First-principles data

Bi3GaSe3Te3, two-dimensional (2D) nanosheet | LDA | calculated lowest direct band-gap energy E_dir: 0.742 eV
wurtzite SiGe (space group P63mc) | HSE | calculated lowest direct band-gap energy E_dir: 1.192 eV